Computed values

crystal & space group & functional & formation energy from the elements [eV per atom] \\
\hline
CrThRuO$_6$ & P$\bar{3}$1c, no. 163 & r²SCAN+rVV10 & -2.5 \\